DFT results

HISS run on hexagonal lanthanum oxide [P-3m1], Cu_La, total magnetization (μB): 1 for q = -1, 0 for q = -2 (remark: it has rearranged away from the named sites) finished: mass-weighted atomic displacement between the relaxed -1 and -2 charge states = 7.52 amu^½ Å, largest atomic displacement between the -1 and -2 charge states = 1.12 Å
PBEsol run on bare (0001)-oriented Co, band of the Co-S stretch of S bonded to C and three Co (mixed with the motion of the slab's own bonds; the lower in wavenumber of 2 such; one mode per cell) at the reacting site after the step EtSH → SEt* + H* (EtSH dissociates at a bond to H), lateral cell size 0.8 nm² (remark: the product may have lower forms) finished: d_avg of the bonds involved in the stretching mode = 2.125 Å
LAK on r2SCAN geometries run on amorphous InGaO_x (In/Ga = 1/1), O atom (bonded to 2 In and 2 Ga; 3.17 Å from the defect) at an O vacancy (charge 0; the missing O was bonded to 1 In and 2 Ga; nearest metals Ga at 1.4 Å, In at 1.9 Å, Ga at 2.2 Å, In at 3.6 Å and Ga at 3.7 Å) (remark: such values missed their lab check; a learned potential made the glass) finished: electric quadrupole coupling constant C_Q of the O-17 nucleus = -2.38 MHz
r²SCAN run on tungsten disilicide [I4/mmm], F_i, a further low-energy site, F surrounded by 1 Si and 2 W, offset 1.04 Å from the closest undisplaced Si position finished: q_Bader(F) = -0.97 e, QTAIM atomic basin volume of F = 7.8 Å3
optB88-vdW//rev-vdW-DF2 run on Co(tmeda)Cl adsorbed on Co/Si-terminated CoSi2(110), tmeda: tetramethylethylenediamine (remark: the same calculation in rev-vdW-DF2 missed its lab check; some starts fell apart, so it may be short-lived) finished: ΔE_form, energy zero set by solid Co and CH4, NH3, HCl and H2 gases = 2.94 eV
r2SCAN+rVV10 with HSE06 band edges run on ordered Mg0.5Zn0.5Se [P-4m2], Ta_Mg, ordered phase of the alloy, optimal growth conditions for incorporation, chemical potentials of -0.11 eV (Ta) and -1.5 eV (Mg) relative to their elemental references (remark: not checked against measurements) finished: formation energy at the VBM for charge state +2 = -0.78 eV, formation energy at the VBM for charge state +1 = 0.52 eV, formation energy at the VBM for charge state 0 = 3.30 eV, formation energy at the VBM for charge state -1 = 6.22 eV, midgap formation energy = 1.99 eV
HSE06 run on aluminum nitride, Hf_Al, charge 0, spin 1/2, about Cs symmetry, nucleus: N with 4 Al at 1.87 to 1.90 Å, 3.55 Å from the atom with the most spin finished: smallest-magnitude principal value of the ¹⁴N hyperfine tensor = 22.8 MHz, ¹⁴N HFC principal value Aii (second largest in magnitude) = 22.9 MHz, largest-magnitude principal component of the nitrogen-14 hyperfine interaction = 27.9 MHz, core-polarization correction to the ¹⁴N Fermi-contact hyperfine coupling = -1.12 MHz
r²SCAN run on copper [Fm-3m], self-supporting film (orientation (111), thickness 1.24 nm), slab of 6 atomic layers, ordered Cl adlayer (9 atoms/nm²) on the top surface, 300 K, transport along [10-1], projected onto atomic spheres (remark: the adsorbed atoms are so close that they probably repel and overlap) finished: ballistic conductance projected onto the Cl adsorbate, normalized to the total = 7.6 %, fraction of the ballistic conductance carried by layer 1 from the top = 13.5 %, fraction of the ballistic conductance carried by layer 2 from the top = 15.5 %, fraction of the ballistic conductance carried by layer 3 from the top = 15.8 %, fraction of the ballistic conductance carried by layer 4 from the top = 16.0 %, fraction of the ballistic conductance carried by layer 5 from the top = 15.4 %